Computed values

Formula & Symmetry & Method & Remark & B/G & Longitudinal sound velocity [km/s] & Shear wave velocity [km/s] & Average speed of sound [km/s] & T_Debye [K] & κ_min [W/(m·K)] \\
\hline
BiIn3S6 & P21/m & r2SCAN+rVV10 & - & 1.83 & 3.57 & 2.01 & 2.23 & 234 & 0.52 \\
DyNiB4 & I4/mmm & DFT-r2SCAN & metallic, and in good metals electrons carry most of the heat & 1.33 & 7.37 & 4.51 & 4.98 & 690 & 2.0 \\
ZrCo5B2 & Immm & DFT-r2SCAN & metallic, and in good metals electrons carry most of the heat & 2.17 & 6.55 & 3.50 & 3.91 & 530 & 1.6 \\
MgZr5Al3 & P63/mcm & DFT-r2SCAN & metallic, and in good metals electrons carry most of the heat & 1.60 & 6.02 & 3.52 & 3.90 & 426 & 0.98 \\